| Formula | Symmetry | Case | Functional | Remark | Result | observed |
|---|---|---|---|---|---|---|
| orthorhombic VTi3Si4 | Pmmm, orthorhombic | ε_[100] = -1.2%, uniaxial | PW91 | - | density of electronic states g(E) within roughly 0.2 eV on either side of the Fermi level 0.608 states/eV per atom | - |
| trigonal SnSSe | P-3m1, trigonal | -1.6% (0001) biaxial strain | PBE+D3(BJ) | - | V/N 23.6 Å³ per atom | - |
| InSbSeTe2 | - | sheet, +6% biaxial strain in its plane | HSE06@PBE | doubtful | EA 5.15 eV | - |
| Bi2FeAlO6 | R3 | - | DFT-PBEsol | - | V/N 11.7 Å³ per atom | - |
| tetragonal SnTiBa2O6 | P4mm, tetragonal | - | DFT-PBE | doubtful | hole eff. mass (directional harmonic avg.) 1.135 m_0 | - |
| wurtzite ZnSe | P63mc, hexagonal | - | DFT-PBEsol | doubtful | total (electronic + ionic) dielectric constant 10.0 | ZnSe (cubic, F-43m): static permittivity 9.1 (300 K) |
| triclinic Se3As2S11 | P-1, triclinic | ε_[001] = -0.8%, uniaxial | PBE+D3(BJ) | - | V/N 22.3 Å³ per atom | - |
| cubic ZnN2O6 | Pa-3, cubic | ε_[111] = +1.5%, uniaxial | DFT-PBEsol | - | a-axis lattice constant 7.500 Å; theoretical density 2.982 g/cc; mean nearest-neighbour (NN) spacing 1.350 Å; shortest N–neighbor distance in the first coordination shell 1.254 Å; distance from N to its farthest first-shell neighbor 1.255 Å; mean lateral strain ε_lat -0.423 % | - |
| GaSbSeTe2 | - | 2D sheet | MACE-MPA-0 (machine-learned potential) | - | lowest zone-center optical phonon frequency (negative if imaginary) -36.04 cm⁻¹ | - |
| B2 ZnAu | Pm-3m, cubic | - | DFT-PBEsol | - | density of electronic states g(E) within roughly 0.2 eV on either side of the Fermi level 0.237 states/eV per atom; Fermi velocity averaged over the Fermi surface 14.55 10⁵ m/s | - |
| Li2MgHg | Fm-3m | - | PBE+SOC | - | density of electronic states g(E) within roughly 0.2 eV on either side of the Fermi level 0.338 states/eV per atom; Fermi velocity averaged over the Fermi surface 9.538 10⁵ m/s | - |
| rock-salt AlAs | Fm-3m | -1.5% biaxial strain in the (001) plane | LAK | - | density of electronic states g(E) within roughly 0.2 eV on either side of the Fermi level 0.335 states/eV per atom; Fermi velocity averaged over the Fermi surface 7.355 10⁵ m/s; E_strain 5.490 meV/atom; average in-plane stress (tensile positive) -3.046 GPa | - |
| Ga2AlIn3Se6 | - | 2D sheet | DFT-PBEsol | - | a-axis lattice constant 6.685 Å; mean nearest-neighbour (NN) spacing 2.544 Å; thickness t measured between outermost atomic centres 5.106 Å; shortest Se–neighbor distance in the first coordination shell 2.467 Å; distance from Se to its farthest first-shell neighbor 2.626 Å | - |
| trigonal MoWSe3Te | P3m1, trigonal | pressure: 3 GPa | HSE06@PBE | - | calculated Eg (direct) 1.813 eV | - |
| tetragonal HfTiPb2O6 | P4/mmm, tetragonal | - | MACE-MPA-0 (machine-learned potential) | - | formation energy -2.56 eV atom⁻¹ | - |
| monoclinic VTi2WO8 | Pm, monoclinic | - | DFT (LDA) | - | net spin moment 0.16 μB per atom | - |
| phenacite-type Ge3N4 | - | starting from the P63/m structure | DFT-PBEsol | - | V/N 12.6 Å³ per atom | - |
| cubic SnRbCsI6 | F-43m, cubic | ε_[111] = +2.25%, uniaxial | DFT-PBE | - | V/N 49.2 Å³ per atom | - |
| monoclinic Sn4Ge3Si5 | Cm, monoclinic | -1% (010) biaxial strain | DFT (LDA) | - | distance from Si to its farthest first-shell neighbor 2.605 Å; out-of-plane strain normal to (010) 0.609 % | - |
| tetragonal Al2YTiO6 | I-42m, tetragonal | - | DFT-PBEsol | - | lowest zone-center optical phonon frequency (negative if imaginary) -240.1 cm⁻¹ | - |
| B2NP | P3m1 | - | DFT-PBE | - | V/N 8.9 Å³ per atom | - |
| Ga3AsSb2 | Imm2 | - | DFT-PBEsol | - | calculated VBM–CBM gap 0.00 eV | - |
| Cu3Au-type Pt3Ti | - | +2.4% (001) biaxial strain, out-of-plane dimension fixed | MACE-MPA-0 (machine-learned potential) | - | E_strain 28.00 meV/atom; average in-plane stress (tensile positive) 11.35 GPa | - |
| trigonal Fe5Mn | P-3m1, trigonal | -1.5% (0001) biaxial strain | MACE-MPA-0 (machine-learned potential) | - | E_strain 5.424 meV/atom; average in-plane stress (tensile positive) -5.069 GPa | - |
| trigonal CrAgCs2Cl6 | P-3m1, trigonal | ε_[11-20] = +2%, uniaxial | PET-OMat-S (machine-learned potential) | - | V/N 31.7 Å³ per atom | - |
| tetragonal Cd2Mn6CN | P4/mmm, tetragonal | - | revPBE | doubtful: it includes the strain energy of another functional's geometry | formation energy -0.10 eV atom⁻¹ | - |
| monoclinic Al4NiPtIr2 | Pm, monoclinic | in the unit cell of Ir2PtNiSi4 | DFT-r2SCAN | - | density of electronic states g(E) within roughly 0.2 eV on either side of the Fermi level 0.403 states/eV per atom | - |
| orthorhombic AlCuRuPt | Pmmm, orthorhombic | pressure: 9 GPa | DFT-PBEsol | - | calculated VBM–CBM gap 0.00 eV | - |
| tetragonal NbCrO4 | I-4m2, tetragonal | +3% (001) biaxial strain, out-of-plane dimension fixed | DFT-r2SCAN | - | largest atomic spin magnetic moment 2.883 Bohr magnetons; E_strain 31.48 meV/atom; average in-plane stress (tensile positive) 13.39 GPa | - |
| tetragonal AlGa2As3 | I-4m2, tetragonal | +3% (001) biaxial strain | HSE06@PBE | - | calculated VBM–CBM gap 0.83 eV | - |
| NbVGa6 | C2/m | +6.75% shear strain between [100] and [010] | DFT (LDA) | - | mean nearest-neighbour (NN) spacing 2.558 Å; shortest Ga–neighbor distance in the first coordination shell 2.530 Å | - |
| trigonal ReWS3Te | P3m1, trigonal | - | PBE+D3(BJ) | - | V/N 19.0 Å³ per atom | - |